Computed values

compound, symmetry, system, method, remark, result
AlN(10-10) surface with each top-layer Al capped by one NH2 and each top-layer N by one H, -, "band of the antisymmetric Al-N stretch of NH bonded to three Al (2 modes per cell) at the reacting site after the step N-H* + N-Hf(NH2)3* → (N)2Hf(NH2)2* + NH3 (earlier: HfCl4 binds at N-H and loses Cl as HCl, then NH3 replaces the grafted group's Cl with NH2, releasing HCl (three times)), 0.9 nm² supercell", rev-vdW-DF2, "the product may have lower forms; less sure, as it couples to atoms that were held", intensity-weighted average harmonic wavenumber 673 cm-1
a parallel bilayer of MgBr2 sliding from AbC AbC to AbC BcA stacking, -, "sites lettered from the bottom, anions in capitals", LDA, not checked against measurements; the LDA lacks long-range dispersion, AbC AbC-stacked interlayer binding energy 7.01 meV/Å²
"Si3≡C• hollow-site adatom near the SiO2/4H-SiC interface, polar faces, model 3", -, "0.5 Å into the amorphous SiO2 from interface 1, the Si face, (0001), of 4H-SiC against SiO2, total charge 0, reaction: C• + H2 → C-H + H", r²SCAN, one path at one site in one model; the reactants have a lower arrangement; the same calculation in HSE06 missed its lab check, activation energy of the forward reaction 0.08 eV
Si–Si bond rupture on H₂O attack in aqueous medium (silicon represented by the cluster Si(SiH3)2(OH)–SiH3), -, "pure water, 6 explicit water molecules added, via the associative pathway", ωB97M-V/C-PCM//B3LYP-D4, this method missed its lab check, Gibbs free energy of the second transition state (H transfer) relative to the separated reactants at 25 °C 102.9 kJ/mol
adsorbate-free In2O3(111) in the bixbyite structure, -, "Cl atom (in Cl4Ta; bonded to Ta, and to In of the surface; Cl-Ta 2.85 Å, Cl-surface In 2.52 Å) of reacted TaCl5 (split into Cl4Ta (on In and O) and Cl (on In)), adsorbed at a surface density of 0.56 × 10¹⁴ per cm²", HSE06 ΔSCF on r2SCAN+rVV10 geometries, "its lab check passed, but had no case like this; other products may be lower", binding energy Eb of the chlorine 2p3/2 level with respect to the vacuum level of the surface without adsorbates (calibrated to one measured line) 203.44 eV
a-In–Ga–Zn–O with cation ratio In:Ga:Zn = 1:2:1, -, "O atom (bonded to 1 In and 2 Ga; 3.03 Å from the defect) at interstitial H (charge -1; as a hydroxyl; nearest metals Zn at 2.5 Å, Zn at 2.5 Å, Ga at 2.6 Å, Ga at 2.6 Å and Ga at 2.9 Å)", LAK on r2SCAN geometries, "such values missed their lab check; a learned potential made the glass; metals trap two of the electrons, and in HSE06 such forms are almost never as stable as charge +1; includes a lasting rearrangement of the glass", ¹⁷O quadrupolar coupling constant C_Q -4.51 MHz
clean gold (111) surface, -, "ordered monolayer of the amine C12H27N (R-NH2 → RNH2*, R = dodecyl), 5.49 molecules per square nanometre, with 2 in the computational cell", BEEF-vdW on rev-vdW-DF2 geometries, not checked against measurements; without the herringbone reconstruction, Φ_bare 5.37 eV
zinc-blende SeZn, F-43m, "V_Zn–Al_Zn pair, charge -1, Cs symmetry, local vibrational mode: the 3rd highest of 3", r²SCAN, -, harmonic vibrational frequency 335 cm-1; harmonic frequency calculated in the 64-atom host supercell with one k-point 344 cm-1
α-cristobalite SiO2(101) at a hydroxyl coverage of 4.9 nm⁻² (one OH per silanol Si), -, "reaction OH* + phenol → OPh* + H2O (surface group's replacement), 1.63 nm² surface cell", transition-state theory on rev-vdW-DF2//r2SCAN+rVV10, not checked against measurements, log10 of the reaction rate per free site (s⁻¹) from the gas phase at 1 Torr and 100 °C -7.1; log10 of the reaction rate per free site (s⁻¹) from the gas phase at 1 Torr and 200 °C -5.6; log10 of the reaction rate per free site (s⁻¹) from the gas phase at 1 Torr and 300 °C -4.6; log10 of the reaction rate per free site (s⁻¹) from the gas phase at 1 Torr and 400 °C -3.9; common logarithm of the rate coefficient in s⁻¹ for reaction from the adsorbed state at T = 100 °C -5.7; common logarithm of the rate coefficient in s⁻¹ for reaction from the adsorbed state at T = 200 °C -2.0
fourth transition state in the aqueous cleavage of the Si-N bond of Si(NH2)2(OH)-NHSiH3 (a cluster model of silicon nitride) by water, -, "4 further explicit waters, in pure water, associative path; at this point: H transfer", B3LYP-D4/C-PCM, -, Si-N bond distance (bond to the leaving group) 2.049 angstrom; magnitude of the unstable-mode frequency 428 cm-1
reaction Sc(Me-amd)2* + H* → Sc(Me-amd)* + HMe-amd* on Sc/Si-terminated ScSi(010) (axes c < a < b), -, "HMe-amd: N,N'-dimethylacetamidine, Me-amd: N,N'-dimethylacetamidinate", optB88-vdW//rev-vdW-DF2, "the same calculation in rev-vdW-DF2 missed its lab check; the saddle is only one stage's, and another may be higher; DFT didn't follow the whole path", Ea relative to separately adsorbed reactants 2.95 eV
Si-I, -, "Se_Si–In_Si pair, most stable geometry for each charge state", r²SCAN, -, "defect relaxation volume for q = 0 15.4 Å3; formation energy sensitivity to equibiaxial tensile strain in the (001) plane for the defect with charge 0, ∂E_form/∂ε -118 meV/%; rate of change of the formation energy with uniaxial-stress tensile strain along [110], q = 0, lowest value over orientations -75 meV/%; strain sensitivity of the defect formation energy under [110] uniaxial tensile stress, signed maximum over orientations (q = 0) -35 meV/%"
amorphous Ga-Zn oxide (Ga:Zn = 1:1), -, "Zn atom (bonded to 4 O; to 3 O without the defect; 3.96 Å from the defect) at an O vacancy holding two H (charge +2; as one H on metal and a hydroxyl; the missing O was bonded to 2 Ga and 1 Zn; nearest metals Zn at 1.7 Å, Ga at 1.8 Å, Ga at 3.0 Å, Ga at 3.1 Å and Ga at 3.6 Å)", HSE06 on r2SCAN geometries, such values missed their lab check; a learned potential made the glass; includes a lasting rearrangement of the glass, C_Q(⁶⁷Zn) -30.2 MHz
"GeH3-SiH3 + NH4⁺/F⁻ (aqueous Ge–Si cleavage, SiGe cluster model)", -, "with 3 extra waters treated explicitly, 1 mol L⁻¹ preassembled etchant, direct pathway involving no adduct", DLPNO-CCSD(T)/CBS//B3LYP-D4 plus ωB97M-V/SMD solvation, "this method missed its lab check; rough, as its top isn't a saddle; ωB97M-V's barriers for Ge and SiGe are far above those from measured etch rates", "effective activation Gibbs energy at 25 °C (maximum rise above the lowest preceding minimum, reactants included) 177.2 kJ/mol; log10 of the Eyring rate constant per bond (s⁻¹) at 25 °C and 1 M preassociated etchant -18.3"
bond scission of adsorbed NHN that gives NH* and N* on platinum (111), -, -, harmonic transition-state theory on optB88-vdW//rev-vdW-DF2, the same calculation in rev-vdW-DF2 missed its lab check on barriers, "log10(kf/s⁻¹) at 200 °C -6.5; log10(kf/s⁻¹) at 300 °C -3.1; log10(kf/s⁻¹) at 400 °C -0.7; log10(k_rev/s⁻¹) at 300 °C, per site at unit coverages -8.1"
Cu2O, Pn-3m, "Zn on Cu's site next to interstitial H, charge 0, C1 but nearly Cs symmetry, local vibrational mode: the 3rd highest of 3, in a phonon gap", r²SCAN, "its lab check passed, but had no case like this; the structure may be metastable in r2SCAN; may lie within the host's longitudinal optical band", harmonic vibrational frequency 374 cm-1
beta-Si3N4, P63/m, "Hf on Si's site next to a vacancy of N, on the N site with 3 Si neighbours at a mean 1.73 Å, net spin 0 μB at charge +1 and 1 μB at charge 0", DD-r2SCAN, such values missed their lab check, "vertical emission energy for radiative capture of an electron by the defect in charge state +1 3.40 eV; vertical optical ionization energy, electron to the conduction band, initial charge state 0 5.21 eV; vertical emission energy for radiative hole capture at charge state 0 1.74 eV; vertical photoionization energy for hole emission from charge state +1 3.55 eV"
abstraction reaction Pt(CH3)2(CO)2 + Cl → Pt(CH2)(CH3)(CO)2 + HCl in the gas phase, -, -, CCSD(T)//ωB97X-D3(BJ), "the same calculation in ωB97M-V missed its lab check on activation energies; the saddle lies below the separated products; its basis overbinds saddles with such heavy atoms, so the barrier is probably too low", activation enthalpy ΔH‡ at 298 K for the doublet pathway from isolated reactants -24.8 kJ/mol
"indium gallium oxide (amorphous, 2 In per 1 Ga)", -, "O atom (bonded to 3 In and 1 Ga; 3.17 Å from the defect) at an O vacancy holding two H (charge 0; as two H on metals; the missing O was bonded to 2 In and 2 Ga; nearest metals In at 1.9 Å, Ga at 2.1 Å, In at 2.1 Å, Ga at 2.9 Å and Ga at 3.4 Å)", HSE06 on r2SCAN geometries, such values missed their lab check; a learned potential made the glass; includes a lasting rearrangement of the glass, ¹⁷O quadrupolar coupling constant C_Q 3.11 MHz
amorphous HfO2 surface at a coverage of 6.7 OH per nm², -, "Si atom (bonded to 2 F, and to O of the surface) of intact adsorbed SiF2, adsorbed at a surface density of 0.84 × 10¹⁴ per cm²", r2SCAN on r2SCAN+rVV10 geometries, "one small patch, and a learned potential made the glass", "Si Bader charge (ground state) 1.72 e; net Bader charge of the core-ionized silicon atom, core-hole charge included 2.17 e; gain in QTAIM electron population of the adsorbate due to the core hole (exaggerates the charge transfer) 0.28"
reactant-complex minimum on the gas-phase potential energy surface for the protolysis HfF4 + CH3CH(CH3)OH → Hf(CH3CH(CH3)O)F3 + HF, -, multiplicity = 1, PBE0-D3(BJ)//ωB97X-D3(BJ), not checked against measurements, "enthalpy minus the summed enthalpies of the isolated reactants, all at 298 K -88.4 kJ/mol"
SiHI2 on Ni-terminated δ-Ni2Si(100) (b < a < c setting) with 15.3 Si nm⁻² preadsorbed, -, 1.05 nm² surface supercell, rev-vdW-DF2, this method missed its lab check on clean surfaces, "formation energy referenced to gas-phase HI, SiH4 and H2 -2.48 eV"
wurtzite GaN, P63mc, "Be on Ga's site next to F on N's site, charge -1, atom: N with 1 Be at 1.75 Å and 3 Ga at 1.91 to 1.95 Å, 1.8 Å from the defect", r2SCAN ΔSCF, such values missed their lab check, ΔEB(N 1s) relative to the perfect crystal -0.81 eV; initial-state N 1s binding-energy shift with respect to the pristine crystal -0.93 eV; core-hole screening component of the nitrogen 1s XPS chemical shift vs. the defect-free crystal 0.12 eV
perovskite BaTiO3 with 2 Bi for Ba and 2 Sc for Ti in 8 formula units, -, "one quasi-random cell, stress-free, space group Cm, pseudocubic axes a ≤ b ≤ c", LDA, not checked against measurements, unit-cell dimension a 3.950 angstrom; b-axis lattice constant 3.950 angstrom; unit-cell dimension c 4.059 angstrom; cell volume per formula unit 63.33 Å3; mean bridging-anion bond angle between neighbouring octahedra 169.7 degrees; maximum lattice angle deviation from 90° 0.4 degrees
GaP (F-43m) with S on 1.56% of the P sites (3.9×10²⁰ cm⁻³), -, "periodic array of neutral dopants, at the undoped r2SCAN lattice, no spin-orbit coupling", r²SCAN, the same calculation in HSE06 missed its lab check, optical effective mass for the same electron doping modeled by a rigid Fermi-level shift in the undoped host 0.396 m_0; unscreened plasma energy of the undoped host in the rigid-band approximation at the same electron concentration 1.16 eV
tetragonal GeO2, -, "vanadium incorporated on the germanium sublattice, charge -1, spin 1, about D2h symmetry, nucleus: O with 2 Ge at 1.84 to 1.85 Å and 1 V at 1.97 Å, 1.97 Å from the atom with the most spin, mean of 4 alike", PBEsol on HSE06 geometries, "the sign means little, as η is near 1", ¹⁷O nuclear quadrupole coupling e²Qq/h -5.92 MHz
"Si(SiH3)2(OH)-H + H2SO5 reaction (aqueous Si-H oxidation, cluster model of Si)", -, "stepwise oxidation mechanism, with 3 additional explicit waters, etchant as a preformed complex at 1 M", B3LYP-D4/C-PCM, this method missed its lab check, rise in G at 25 °C evaluated between the same two points as the ωB97M-V barrier 100.5 kJ/mol
Ge, Fd-3m, "ordered substitutional alloy with Si occupying 1/16 of the Ge sites, Ge15Si (R3m), uncharged cell, stretched in the [111] direction with all other strains free to relax", r²SCAN, -, transverse strain ε_[1-10] under an applied tensile strain of 1% -0.2 %; transverse strain ε_[1-10] under an applied tensile strain of 2.5% -0.4 %; transverse strain ε_[1-10] under an applied tensile strain of 5% -0.6 %; transverse strain ε_[1-10] under an applied tensile strain of 7.5% -0.8 %; transverse strain ε_[1-10] under an applied tensile strain of 10% -1.0 %; transverse strain ε_[1-10] under an applied tensile strain of 12.5% -1.1 %
shorted FeCAP made of (111)-oriented Pca21 Hf0.5Zr0.5O2 and Ru(0001) electrodes, -, "6 cation planes thick, ordered alloy, hcp Ru strained to fit the film, abrupt single-domain model, polarization counted from cubic fluorite, with Ge in place of all the outermost cations at its top interface, polarized away from the top interface, planes counted from the interface that the polarization points away from", r2SCAN+rVV10, not checked against measurements, PDOS of cation plane 1 at the Fermi level 0.039 per eV per cation; PDOS of cation plane 2 at the Fermi level 0.0032 per eV per cation; PDOS of cation plane 3 at the Fermi level 0.00016 per eV per cation; PDOS of cation plane 4 at the Fermi level 0.00030 per eV per cation; PDOS of cation plane 5 at the Fermi level 0.0055 per eV per cation; PDOS of cation plane 6 at the Fermi level 0.12 per eV per cation
N/Mo(100) at a coverage of 7.6 atoms/nm², -, "recoil ejection of Mo from the surface, Mo launched straight out along the surface normal, 9×Mo-Mo + 4×Mo-N bonds, 0.35 Å under the highest atom, A = 0.79 nm², T = 0 K", PBEsol on r2SCAN geometries, the same calculation in r2SCAN missed its lab check on differences between elements' cohesive energies, unrelaxed removal energy of neutral Mo (all atoms fixed) 9.23 eV
lone aluminum adatom at an A step on Al(111) whose edge has tungsten in every second site, -, -, r2SCAN+rVV10, "this method missed its lab check on barriers; the search for paths was incomplete; the adatom is metastable, as it's lower once it enters or rearranges the surface; probably depends on the cell's size; the slab's magnetism may be an artefact; the added element's arrangement is assumed", "activation energy for adatom hopping along the foot of the step 1.015 eV; step-descent barrier by hopping, from the upper step edge 0.000 eV; Ea for step descent by exchange (initial state at the upper step edge) 0.000 eV"
Sc (single atom) / free-standing pristine 1L 1T-HfS2, -, as adsorbed, r2SCAN+rVV10, this method missed its lab check, distance from the sheet's mid-plane 2.55 angstrom